Computed values

Formula	System	Method	Remark	Result
subsurface interstitial O under the Ru(10-10) surface	1.4 O atoms/nm², most stable site 2.15 to 4.3 Å deep	rev-vdW-DF2	-	vibrational frequency of O in the fixed host (lowest of three modes) 603 cm⁻¹; vibrational frequency of O in the fixed host (middle of three modes) 624 cm⁻¹; vibrational frequency of O in the fixed host (highest of three modes) 716 cm⁻¹
an extra O atom in amorphous W36Si14N50	in one cell, at the highest saddle of the easiest endless path, with nearby atoms W 2.01, W 2.03, W 2.06, Si 2.11, N 2.23 Å away	r2SCAN	a learned potential made the glass; no mode is imaginary here, as the unstable one also moves the host	vibrational frequency of O in the fixed host (lowest of three modes) 390 cm⁻¹; vibrational frequency of O in the fixed host (middle of three modes) 588 cm⁻¹; vibrational frequency of O in the fixed host (highest of three modes) 621 cm⁻¹
excess oxygen atom in a-W$_2$C	in one cell, at the most stable site, with nearby atoms W 2.04, W 2.07, W 2.09, W 2.10 Å away	r2SCAN	a learned potential made the glass	vibrational frequency of O in the fixed host (lowest of three modes) 427 cm⁻¹; vibrational frequency of O in the fixed host (middle of three modes) 580 cm⁻¹; vibrational frequency of O in the fixed host (highest of three modes) 623 cm⁻¹
transition state for diffusion of O into the ferromagnetic Ni(111) surface	2.1 O atoms/nm², between its most stable site up to 2.15 Å deep and that 2.15 to 4.3 Å deep	rev-vdW-DF2	-	vibrational frequency of O in the fixed host (lower of two modes across the path) 686 cm⁻¹; vibrational frequency of O in the fixed host (higher of two modes across the path) 690 cm⁻¹